Simulation summary

Crystal & Space group & System & Theory & Remark & Highest phonon wavenumber at q = 0 (without LO–TO splitting) [cm-1] & measured \\
\hline
Pt$_2$Hf$_2$Se$_7$Te & P3m1, No. 156 & - & vdW-DF3-opt1 & without LO-TO splitting & 222 & - \\
B1 PbSe & - & sheared by +2.25% between the [110] and [001] axes & r²SCAN+rVV10 & without LO-TO splitting & 49 & unstrained PbSe (Fm-3m): zone-centre TO phonon 5.4 meV (far-infrared reflection) \\
Al$_2$TlCo$_3$ & P4/mmm, No. 123 & - & PET-OMat-S (machine-learned potential) & without LO-TO splitting & 367 & - \\
ordered Sn$_{0.25}$Ge$_{0.125}$Si$_{0.625}$ & P3m1, No. 156 & (0001)-plane biaxial strain: +0.8% & r2SCAN & without LO-TO splitting & 458 & - \\
TiHf$_2$Se$_3$S$_3$ & P1, No. 1 & under 4.5 GPa & rVV10 & without LO-TO splitting & 322 & - \\
Sc$_4$HgAs$_4$S & R3m, No. 160 & - & MACE-MPA-0 (machine-learned potential) & without LO-TO splitting & 346 & - \\
CaSbN & P2$_1$/m, No. 11 & - & r2SCAN & without LO-TO splitting & 632 & - \\
Ti$_3$Te$_2$Se & R32, No. 155 & with the lattice vectors of Zr$_3$Te$_2$Se & r2SCAN & without LO-TO splitting & 215 & - \\
PtRh & P4/mmm, No. 123 & - & r2SCAN & without LO-TO splitting & 218 & - \\
ZnPdCaGe & R3m, No. 160 & - & PET-MAD-S 1.6 (machine-learned potential) & without LO-TO splitting & 228 & - \\
GaSbSSe2 & P3m1 & - & optPBE-vdW & without LO-TO splitting & 225 & - \\
Be$_4$CdTe$_5$ & I$\bar{4}$m2, No. 119 & - & PBEsol & without LO-TO splitting & 516 & - \\
1T-PdTe$_2$ & - & ε_[11$\bar{2}$0] = -2%, uniaxial & rev-vdW-DF2 & without LO-TO splitting & 181 & - \\
TiPd2 & I4/mmm & -3% uniaxial strain along [001] & PBEsol & without LO-TO splitting & 224 & - \\
Ni$_2$Ge$_2$STe$_3$ & R3m, No. 160 & with the lattice vectors of Pb$_2$Ge$_2$STe$_3$ & r2SCAN & without LO-TO splitting & 171 & - \\
K2SnSe3 & P-1 & -1% biaxial strain in the (001) plane & r2SCAN & without LO-TO splitting & 267 & - \\